| formula | symmetry | system | theory | volume [Å³ per atom] |
|---|---|---|---|---|
| Sn3S4Se2 | C2/m | - | rev-vdW-DF2 | 24.7 |
| Zr₂RuIn | No. 123 | external pressure of 4 GPa | r2SCAN meta-GGA | 19.3 |
| diphosphorus trisulfide | No. 166 | - | rVV10 | 18.9 |
| Co₂TiSi₂ | No. 139 | - | r2SCAN meta-GGA | 12.6 |
| ScGeSbTe4 | R3m | +1.5% biaxial strain in the (0001) plane | DFT-LDA | 29.0 |
| Zr4AgGa | I422 | -2.4% uniaxial strain along [100] | HISS | 20.8 |
| NbRu₃B | No. 221 | - | r2SCAN meta-GGA | 13.3 |
| InGa₅As₆ | No. 146 | - | r2SCAN meta-GGA | 23.6 |
| Ca₂Zn₄AlGa₃ | No. 21 | - | DFT-LDA | 17.8 |
| SrMg₄S₃O₂ | No. 8 | - | r2SCAN meta-GGA | 16.3 |
| GaB₂Sb₃ | No. 156 | - | HSE06 hybrid DFT | 21.2 |
| In2SnS | I-42d | - | r2SCAN meta-GGA | 31.1 |
| Ru2Cu2Zn3Cd | Fmmm | - | vdW-DF3-opt1 | 13.6 |
| Al2NP | Pmn21 | - | PET-OMAD-S (machine-learned potential) | 14.6 |
| Ti₂V | No. 164 | - | PET-OMAD-S (machine-learned potential) | 15.1 |
| CsNaCdTe₂ | No. 119 | - | PBEsol+D3 | 34.3 |